DFT results

rhombohedral calcium yttrium chromium oxide (CaY₂CrO₆) (R-3), at 4 GPa; LAK; average DOS within approximately ±0.2 eV of the Fermi level 0.510 states/eV per atom; electron spin polarization in an energy window around EF 100 %; largest on-site spin moment 2.132 Bohr magnetons